amorphous In-Ga-Zn oxide (In:Ga:Zn = 1:2:1), metal with a share of the trapped electrons at an O vacancy holding one H (charge -1; with two electrons trapped on metals) | LAK ΔSCF on r2SCAN geometries (remark: not checked against measurements; a learned potential made the glass; without the cell's charged background, about 0.2 eV higher per unit of positive charge; some sites may ionize in a larger cell; some sites aren't minima in HSE06; some sites include a lasting rearrangement of the glass; most sites are probably less stable than at charge +1) | mean Ga 2p core-level binding-energy shift over 21 Ga sites (relative to the Ga mean in the defect-free film) -0.69 eV | lowest Ga 2p binding energy shift among 21 Ga sites with respect to the Ga average in the defect-free film -1.17 eV | Ga 2p core-level shift (CLS) from the mean Ga 2p BE of the defect-free film, maximum across the 21 sites that are Ga -0.40 eV | mean In 3d core-level binding-energy shift over 22 In sites (relative to the In mean in the defect-free film) -0.51 eV | lowest In 3d binding energy shift among 22 In sites with respect to the In average in the defect-free film -0.89 eV | In 3d core-level shift (CLS) from the mean In 3d BE of the defect-free film, maximum across the 22 sites that are In 0.16 eV
indium gallium oxide (amorphous, 1 In per 1 Ga), Ga atom (with a share of the trapped electrons; neighbours O at 1.88, 1.95 and 1.99 Å; nearest metal Ga at 2.55 Å; 1.69 Å from the defect) at an O vacancy (charge 0; the missing O was bonded to 1 In and 2 Ga; nearest metals Ga at 1.5 Å, Ga at 1.7 Å, In at 2.3 Å, In at 3.5 Å and In at 3.6 Å) | LAK ΔSCF on r2SCAN geometries (remark: not checked against measurements; a learned potential made the glass) | core-electron binding energy shift ΔCEBE of Ga 2p from the Ga mean in the defect-free film -0.51 eV
indium gallium oxide (amorphous, 1 In per 5 Ga), Ga atom (neighbours O at 1.83, 1.86, 1.91 and 1.93 Å; nearest metal Ga at 2.72 Å; 2.26 Å from the defect) at an O vacancy (charge +2; the missing O was bonded to 3 Ga; nearest metals Ga at 1.8 Å, Ga at 2.3 Å, Ga at 2.4 Å, Ga at 2.5 Å and In at 3.5 Å) | LAK ΔSCF on r2SCAN geometries (remark: not checked against measurements; a learned potential made the glass; without the cell's charged background, about 0.2 eV higher per unit of positive charge) | core-electron binding energy shift ΔCEBE of Ga 2p from the Ga mean in the defect-free film 1.00 eV
amorphous InGaZnO_x (In/Ga/Zn molar ratio 1/4/1), Ga atom (with a share of the trapped electrons; neighbours O at 1.91, 1.98 and 2.02 Å; nearest metal Ga at 2.65 Å; 1.55 Å from the defect) at an O vacancy holding one H (charge -1; as H on metal; the missing O was bonded to 2 Ga and 1 Zn; nearest metals Ga at 1.5 Å, Ga at 1.5 Å, Zn at 2.1 Å, Zn at 3.5 Å and Zn at 3.6 Å) | LAK ΔSCF on r2SCAN geometries (remark: not checked against measurements; a learned potential made the glass; metals trap two of the electrons, and in HSE06 such forms are almost never as stable as charge +1; without the cell's charged background, about 0.2 eV higher per unit of positive charge) | core-electron binding energy shift ΔCEBE of Ga 2p from the Ga mean in the defect-free film -0.52 eV
gallium zinc oxide (amorphous, 2 Ga per 1 Zn), Ga atom (with a share of the trapped electrons; neighbours O at 1.85, 2.00 and 2.00 Å; nearest metal Ga at 2.47 Å; 1.76 Å from the defect) at an O vacancy with one H 3.5 Å away (charge -1; as H on metal; the missing O was bonded to 2 Ga and 1 Zn; the metals nearest to the vacant site are Ga at 1.3 Å, Ga at 1.8 Å, Zn at 2.1 Å, Ga at 3.2 Å and Ga at 3.5 Å) | LAK ΔSCF on r2SCAN geometries (remark: not checked against measurements; a learned potential made the glass; metals trap two of the electrons; without the cell's charged background, about 0.2 eV higher per unit of positive charge) | core-electron binding energy shift ΔCEBE of Ga 2p from the Ga mean in the defect-free film -0.41 eV
SiO2 on GaN(1-100), Ga atom (bonded to 3 N at 1.96 to 1.97 Å and 1 Ga at 2.85 Å; 1.9 Å from the defect's centre; 3.7 Å into the GaN from the interface) at an N vacancy (charge 0; spin moment 1 μB; 4.4 Å into the GaN from the interface) in a stack | r2SCAN ΔSCF on HSE06 geometries (remark: atoms' shifts narrowly missed their lab check; one small model of the interface; the mean of any spin-split line) | Ga 2p core-level shift relative to the same atom in the defect-free structure -0.24 eV
gallium zinc oxide (amorphous, 5 Ga per 1 Zn), Ga atom (with a share of the trapped electrons; neighbours O at 1.84, 1.97 and 1.98 Å; nearest metal Ga at 2.41 Å; 3.88 Å from the defect) at interstitial H (charge -1; as a hydroxyl; nearest metals Ga at 2.4 Å, Ga at 2.6 Å, Ga at 2.7 Å, Zn at 3.0 Å and Ga at 3.2 Å) | HSE06 ΔSCF on r2SCAN geometries (remark: not checked against measurements; a learned potential made the glass; metals trap two of the electrons; without the cell's charged background, about 0.2 eV higher per unit of positive charge) | core-electron binding energy shift ΔCEBE of Ga 2p from the Ga mean in the defect-free film -0.54 eV
wurtzite aluminium nitride (space group No. 186), Hf-Ga pair (Hf_Al–Ga_Al), charge -1, atom: Ga with 3 N at 2.02 to 2.07 Å, part of the defect | r2SCAN ΔSCF (remark: such values missed their lab check, which had only other elements) | Ga 2p core-level binding energy shift relative to substitutional Ga on the Al site in charge state 0 -1.42 eV | Ga 2p BE shift due to initial-state effects, relative to the Ga-on-Al defect at q = 0 -1.03 eV | final-state contribution to the Ga 2p core-level shift relative to Ga on the Al site in charge state 0 -0.39 eV